Simulation summary

Within r2SCAN+rVV10, TiMn2Se3 (space group Pm, No. 6) is found to have a mean Bader charge (Mn) of 0.94 e, a mean Bader charge (Ti) of 1.42 e and a mean Bader charge (Se) of -1.10 e.
RbV3O12Se2 (space group P63, No. 173) was studied in DFT-r2SCAN, where its elastic constant (C11) equals 101 GPa, its elastic constant (C12) equals 51.1 GPa, its elastic constant (C13) equals 18.8 GPa, its elastic constant (C33) equals 41.5 GPa and its elastic constant (C44) equals 20.0 GPa.
Ga3NiCa4 (space group Pmm2, No. 25) was studied in DFT-r2SCAN, where its elastic constant (C44) equals 20.5 GPa, its elastic constant (C55) equals 26.8 GPa and its elastic constant (C66) equals 32.7 GPa.
Within DFT-r2SCAN, Sn3Ni12Mo (space group P4/mmm, No. 123) is found to have a nearest neighbours (Mo–Ni) of 2.51 Å, a nearest neighbours (Ni–Ni) of 2.51 Å and a nearest neighbours (Ni–Sn) of 2.59 Å.
Pt2CoSc4 (space group R-3m, No. 166) was studied in DFT-r2SCAN, where its log moment slope with log volume equals 2.22 and its hydrostatic bulk modulus equals 111 GPa.
(H3O)2C2O2N8 (space group C2/m, No. 12) was studied in r2SCAN+rVV10 shifted to the HSE06 gap, where its onset of direct absorption at 1 per μm equals 4.24 eV, its calculated onset above band gap equals 0.00 eV, its onset of direct absorption at 10 per μm equals 4.35 eV, its direct absorption at 589 nm equals 0.00 per μm and its efficiency of an ideal solar cell 0.5 μm thick by direct absorption equals 0.0 %.
Pd6RhFe (space group P4/mmm, No. 123) was studied in DFT-r2SCAN, where its colour CIELAB (L*) equals 87, its colour CIELAB (a*) equals -1, its colour CIELAB (b*) equals 2 and its colour CIELAB (C*) equals 2.
Within r2SCAN+rVV10, K3Nd(C2O4)3·3H2O (space group P-1, No. 2) is found to have a mean Bader charge (K) of 0.89 e, a mean Bader charge (Nd) of 2.32 e, a mean Bader charge (H) of 0.62 e, a mean Bader charge (C) of 1.74 e and a mean Bader charge (O) of -1.28 e.
Li3Au4Al (space group I4/mmm) was studied in DFT-r2SCAN, where its permittivity at 633 nm (ε1) equals -22 and its permittivity at 633 nm (ε2) equals 17.
Within DFT-r2SCAN, Cu2Rh4B3 (space group Amm2, No. 38) is found to have an elastic constant (C44) of 85.0 GPa, an elastic constant (C55) of 91.8 GPa and an elastic constant (C66) of 88.6 GPa.
InScCa2O5 (space group Cmc21, No. 36) was studied in r2SCAN + SOC, where its valence spin splitting equals 1 meV and its conduction spin splitting equals 0.00 meV.
Within r2SCAN+U shifted to the HSE06 gap, MnCa2F6 (space group P42/mnm, No. 136) is found to have a refractive index at long wavelengths of 1.44, an electronic permittivity of 2.07, a refractive index at 589 nm of 1.45, a birefringence at long wavelengths of 0.024, a birefringence at 589 nm of 0.025 and a Abbe number of 87.
PtV2C (space group P63/mmc, No. 194) was studied in DFT-r2SCAN, where its states at Fermi level with spin-orbit coupling equals 0.58 per eV per atom and its cohesive energy with spin-orbit coupling equals 6.14 eV/atom.
KNaPbF6 (space group P-31c) was studied in r2SCAN + SOC, where its valence spin splitting equals 0.00 meV, its valence spin splitting coefficient α equals 0.00 eV Å, its conduction spin splitting equals 0.00 meV and its conduction spin splitting coefficient α equals 0.00 eV Å.
CdBiCsBr6 (space group P312, No. 149) was studied in r2SCAN shifted to the HSE06 gap + SOC, where its onset of direct absorption at 1 per μm equals 3.29 eV, its calculated onset above band gap equals 0.02 eV, its onset of direct absorption at 10 per μm equals 3.35 eV, its direct absorption at 589 nm equals 0.00 per μm and its efficiency of an ideal solar cell 0.5 μm thick by direct absorption equals 2.3 %.
PtFe3 (space group Fm-3m, No. 225) was studied in DFT-r2SCAN, where its permittivity at 633 nm (ε1) equals -11 and its permittivity at 633 nm (ε2) equals 17.